First-principles data

amorphous HfO2 with 6.7 OH per nm², reaction O-H* + Hf(NO3)4 → O-Hf(NO3)3* + HNO3 at a full inhibitor layer of aniline (bound by aniline + OH* → C6H6N* + H2O; 4.2 per nm²), 1.19 nm² cell, gas at 10 Pa / transition-state theory on optB88-vdW//r²SCAN+rVV10 (remark: not checked against measurements; a surface atom is drawn up, over an unknown barrier; from a constrained structure, not a true saddle; one patch of a glass that a learned potential made; the top may be a constrained point on the way into the layer; with estimated vibrations) / log10[k(250 °C)/s⁻¹] for the adsorbed precursor state reacting: -8.9
clean copper (111) surface, (cyclopentadienyl)tris(dimethylamido)hafnium adsorbed on a full inhibitor layer of isopropanol (bound by iPrOH → C3H7O* + ½ H2; 3.4 per nm²), less one molecule per cell,, lateral cell area 1.48 nm², under 10 Pa of gas / transition-state theory on optB88-vdW//r²SCAN+rVV10 (remark: not checked against measurements; with estimated vibrations) / log₁₀ of the equilibrium fractional surface coverage of the undissociated molecule at 250 °C, reactions excluded: -3.8
dried amorphous SiO2, with strained, exposed Si and 1.4 free OH per nm², reaction Hf(MeCp)2Me(OMe) → Hf(MeCp)2(OMe)* + Me* (opening one of the surface's Si-O bonds; Hf(MeCp)2Me(OMe) = methoxo(methyl)bis(methylcyclopentadienyl)hafnium), 1.45 nm² cell / r²SCAN+rVV10 (remark: this method missed its lab check on barriers; a higher saddle may lie on the way; one patch of a glass that a learned potential made; the slab has a lower form) / surface reaction barrier starting from the adsorbed state: 0.85 eV / ΔE‡ relative to the separated reactants: -1.32 eV
amorphous Si₃N₄ surface with 4.3 NH₂ nm⁻² and 4.3 NH nm⁻², reaction N-H* + Cu(dmap)2 → N-Cu(dmap)* + Hdmap (Cu(dmap)2 = bis(1-dimethylamino-2-propoxo)copper), A = 2.33 nm² per cell / HSE06-D3(BJ)//r²SCAN+rVV10 (remark: not checked against measurements; its edge-sharing tetrahedra may be unusually reactive; one patch of a glass that a learned potential made; the slab has a lower form) / ΔE, separated reactants → adsorbed products: -1.04 eV / reaction energy from the separated reactants to the separated products: -0.08 eV / energy cost of desorbing the volatile by-product: 0.96 eV
clean ruthenium (0001) surface, reaction SiH(NMe2)3 → Si(NMe2)3* + H* (SiH(NMe2)3 = tris(dimethylamino)silane) at a full inhibitor layer of butanethiol (bound by BuSH → C4H9S* + ½ H2; 5.7 per nm²), less one molecule per cell,, A = 1.57 nm² per cell / r²SCAN+rVV10 (remark: not checked against measurements; a higher saddle may lie on the way) / ΔE‡ relative to the separated reactants: 2.18 eV / surface reaction barrier starting from the adsorbed state: 2.78 eV
H/Si(110) (1 H on each first-layer Si), reaction Si-H* + RuCp2 → Si-Ru(C5H5)* + CpH (RuCp2 = bis(cyclopentadienyl)ruthenium), A = 1.25 nm² per cell / r²SCAN+rVV10 (remark: not checked against measurements; other bonds change too) / reaction energy from the separated reactants to the separated products: 1.06 eV
disordered RuO2 layer on Ru(0001), with 3.8 OH per nm² (a model of ruthenium's native oxide), reaction C2H3O2* → C2H3O* + O* at a full inhibitor layer of acetic acid (bound by AcOH + OH* → C2H3O2* + H2O; 3.8 per nm²), 1.57 nm² cell / r²SCAN+rVV10 (remark: this method missed its lab check on layers' densities and losses; a lower path may exist; one patch of a glass that a learned potential made) / activation energy barrier: 2.12 eV
NiSi(010) (bare, space group Pnma, shortest axis b), reaction Hf(NMe2)4 → C8H23HfN4* + H* (by C-H scission; Hf(NMe2)4 = tetrakis(dimethylamido)hafnium) at a full inhibitor layer of aniline (bound by aniline → C6H6N* + H*; 2.7 per nm²), lateral cell area 1.13 nm², under 10 Pa of gas / transition-state theory on optB88-vdW//r²SCAN+rVV10 (remark: not checked against measurements; assumes that the H is carried off; the slab has a lower form; with estimated vibrations) / base-10 logarithm of the per-site net rate in s⁻¹ at 150 °C, assuming no competing reactions: -11.3 / base-10 logarithm of the per-site net rate in s⁻¹ at 250 °C, assuming no competing reactions: -10.6 / base-10 logarithm of the per-site net rate in s⁻¹ at 350 °C, assuming no competing reactions: -10.2
native oxide of Co metal (wurtzite CoO(0001) model, 5.7 bridging OH groups per nm²), reaction [C6H6N]* + MoO2Cl2 → Cl* + [C6H6N]MoO2Cl at a full inhibitor layer of aniline (bound by aniline + OH* → C6H6N* + H2O; 3.6 per nm²), less one molecule per cell,, lateral cell area 1.40 nm², under 10 Pa of gas / transition-state theory on HSE06-D3(BJ)//r²SCAN+rVV10 (remark: not checked against measurements; an unconfirmed saddle; other bonds change too; with estimated vibrations) / base-10 logarithm of the per-site net rate in s⁻¹ at 250 °C, assuming no competing reactions: 2.6 / base-10 logarithm of the per-site net rate in s⁻¹ at 400 °C, assuming no competing reactions: 4.2 / base-10 logarithm of the per-site net rate in s⁻¹ at 550 °C, assuming no competing reactions: 4.1
amorphous WO3 with 4.1 OH per nm² (a model of tungsten's native oxide), carrying the product of O-H* + Ru(acac)3 → O-Ru(acac)2* + Hacac, reaction Ru(acac)2* + H2 → RuH(acac)* + Hacac, A = 1.46 nm² per cell / optB88-vdW//r²SCAN+rVV10 (remark: not checked against measurements; an approximate top, which may be no true saddle; an unconfirmed saddle; one patch of a glass that a learned potential made; the precursor's own reaction is doubtful) / surface reaction barrier starting from the adsorbed state: 1.46 eV / ΔE‡ relative to the separated reactants: 1.34 eV
bare TiN(100), reaction Mo(CO)6 → Mo(CO)5* + CO* at a full inhibitor layer of butylphosphonic acid (bound by BuPO3H2 → PC4H10O3* + ½ H2; 5.6 per nm²), less one molecule per cell,, 1.78 nm² cell / r²SCAN+rVV10 (remark: not checked against measurements; a surface atom is drawn up, over an unknown barrier; from a constrained structure, not a true saddle) / ΔE‡ relative to the separated reactants: 5.08 eV / ΔETS, inhibited minus uninhibited surface, each at its best site: 6.17 eV
amorphous MoO3 with 4.1 OH per nm² (a model of molybdenum's native oxide), carrying the product of Ru(chd)(CO)3 → Ru(chd)(CO)2* + CO, reaction Ru(chd)(CO)2* + H2 → RuH(chd)(CO)2* + H* (with that H on an atom that held the fragment), A = 1.46 nm² per cell / rev-vdW-DF2//r²SCAN+rVV10 (remark: not checked against measurements; one patch of a glass that a learned potential made; the precursor's own reaction is doubtful) / ΔE, separated reactants → adsorbed products: -0.38 eV